DFT results

According to r²SCAN ΔSCF on r²SCAN+rVV10 geometries, a C atom (bonded to 3 H and Al; C-Al 1.97 Å) of intact adsorbed AlMe2Cl on clean anatase-TiO<sub>2</sub>(101) slab (adsorbed at an areal density of 0.86/nm²) (remark: its lab check passed, but had no case like this) has an E<sub>B</sub>(C 1s) (adsorbate-free surface E<sub>vac</sub> = 0, calibrated to one experimental line) of 288.31 eV.

According to r²SCAN+rVV10, the etch step (*Ge)SiF3 + HF(g) + H2O(g) → *GeH + H2O(g) + SiF4(g) (HF breaking the last Si-Ge back bond, with H2O as the proton's relay; once the site has reacted with 2 HF) on Si<sub>0.5</sub>Ge<sub>0.5</sub>(100)-(2×1) slab with every dimer atom bonded to a single H (initial bond lengths at one Si site: Si–F 1.58, 1.59, 1.59 Å, Si–Ge 2.37 Å, cell area 1.22 nm²) (remark: this method missed its lab check on barriers; a lower path may exist; one random arrangement of the alloy) has an E<sub>a</sub> from the adsorbed state of 1.04 eV, a transition-state energy vs. reactants at infinite separation of 0.17 eV and a reverse activation barrier relative to the adsorbed products of 2.08 eV.

According to optB88-vdW on rev-vdW-DF2 geometries, an ordered monolayer of the carboxylic acid C3H6O2 (R-COOH → RCOO* + H*, R = ethyl, H* on a surface anion) on bare GaN(10-10) surface (packing density 3.04 molecules/nm², 1 per supercell) (remark: not checked against measurements) has a monolayer formation energy per molecule from the uncoated substrate and the vapor (negative values favorable) of -3.72 eV.

At the RPBE//rev-vdW-DF2 level, the surface step H<sub>2</sub>* + Br* → HBr* + H* on Si-terminated HfSi(210) (axes b < c < a) (remark: not checked against measurements) shows a reaction energy for separately adsorbed reactants and products of 1.42 eV.

According to r²SCAN ΔSCF on r²SCAN+rVV10 geometries, a C atom (bonded to H and 2 C, and to Cu of the surface) of intact adsorbed acetylacetone (enol) on uncovered (100) face of copper (adsorbed at an areal density of 0.99/nm²) (remark: not checked against measurements) has a core-level C 1s binding-energy shift (relative to C bonded to H and 2 C in gaseous Hacac, after adding the adsorbate-free surface's work function) of -1.42 eV, an initial-state part of the C 1s shift (relative to C bonded to H and 2 C in gaseous Hacac, after adding the adsorbate-free surface's work function) of 1.51 eV and a final-state (screening) part of the C 1s shift (relative to C bonded to H and 2 C in gaseous Hacac, after adding the adsorbate-free surface's work function) of -2.93 eV.

At the ωB97M-V/SMD//B3LYP-D4 level, neutral Al–N bond hydrolysis in AlCl2(H2O)–NH2 (AlN cluster model) in water (hydrolyzed in pure water, 3 more waters included explicitly) (remark: this method missed its lab check; the metal has fewer neighbors than in many solids, so may react far more easily than its film; the metal may hold too few waters; ωB97M-V's barriers on metals are below measured ones) shows a ΔG‡ at 25 °C (maximum rise in G from the reactants or any prior minimum) of 38.1 kJ mol⁻¹ and a per-bond log10 TST rate (rate in s⁻¹) in water alone at T = 25 °C of 6.1.

According to r²SCAN+rVV10, the ligand transfer F* + AlCl(CH3)2 → CH3* + AlFCl(CH3), which hands CH3 to a top Sc atom (originally bonded to 6 F) on ScF3(100) at its sixfold site (1.62 nm² cell) (remark: this method missed its lab check on barriers; a higher saddle may lie on the way; a more strongly bound state lies off this path) has an E<sub>a</sub>,overall (largest rise from any state to a later one, incl. desorption) of 3.09 eV.

According to r²SCAN ΔSCF on r²SCAN+rVV10 geometries, a surface O atom (bonded to H and Hf, and to Si of the adsorbate; 0.3 Å above the adsorbate-free surface's top heavy atom) beside intact adsorbed SiMeCl3 on (-111)-oriented monoclinic HfO<sub>2</sub> after surface hydroxylation (2.3 × 10¹⁴ terminal and 2.3 × 10¹⁴ bridging OH groups/cm²) (adsorbed at an areal density of 0.76/nm²) (remark: its lab check passed, but had no case like this; at best metastable, as a reacted form is lower) has an E<sub>B</sub>(O 1s) (adsorbate-free surface E<sub>vac</sub> = 0, calibrated to one experimental line) of 538.21 eV, an O 1s relative binding energy (substrate line set to zero) of 3.00 eV, an O 1s XPS shift due to initial-state effects, measured from the substrate's own peak of 1.80 eV and a final-state contribution to the O 1s core-level shift relative to the substrate peak of 1.20 eV.